Tm2AlO4Br (No. 63) | DFT (PBE) | mean atomic volume 14.4 A^3/atom
LuOCl (Amm2) | r2SCAN meta-GGA | mean atomic volume 19.0 A^3/atom
Ca2CoNi3 (No. 194) | r2SCAN meta-GGA | mean atomic volume 15.5 A^3/atom
EuNiO3 (No. 62) | r2SCAN meta-GGA | mean atomic volume 10.7 A^3/atom
RbTlBi2S4 (R-3m) | r²SCAN+rVV10 | mean atomic volume 27.5 A^3/atom
IrZnB (No. 43) | DFT (PBE) | mean atomic volume 12.6 A^3/atom
Mg2ZnF6 (I41/amd) | DFT (PBE) | mean atomic volume 12.9 A^3/atom
Sr2FeCrAsO3 (No. 129) | r2SCAN meta-GGA | mean atomic volume 15.3 A^3/atom